crystal & symmetry & theory & calculated E$_g$ [eV] & experiment \\
\hline
high-temperature clinoenstatite (MgSiO$_3$) & C2/c, no. 15 & HSE06 hybrid DFT & 6.60 & MgSiO3 (enstatite, Pbca): band gap = 8.8 eV (300 K, normal-incidence specular reflectance) \\
cubic MnSc$_2$O$_4$ & Fd$\bar{3}$m, no. 227 & HSE06 hybrid DFT & 4.48 & - \\
hexagonal Cd(SH)I & P6$_3$mc, no. 186 & an optimally tuned hybrid with spin-orbit coupling & 3.82 & - \\
orthorhombic perovskite SrZrO$_3$ & Pnma, no. 62 & r²SCANh & 5.16 & - \\